| crystal | case | functional | remark | harmonic wavenumber ν̃ [cm-1] |
|---|---|---|---|---|
| c-diindium trioxide | H–Zn complex (H_i–Zn_In), charge 0, C1 symmetry, local vibrational mode: the highest of 3, mainly a stretch of O-H | PBEsol at r2SCAN's lattice | rough, as the stretch pulls hard on its neighbours | 2542 |